DFT results

## an O vacancy near the interface of amorphous Al2O3 on bixbyite In2O3(001), 0.0 Å into the bixbyite In2O3 from interface 1, at a site bonded to 1 Al + 2 In
DFT-r2SCAN results
remark: one site in one model; a metastable level in HSE06; not converged with the cell's size; the same calculation in HSE06 missed its lab check
transition level above valence band of bixbyite In2O3 (+1/0): 1.20 eV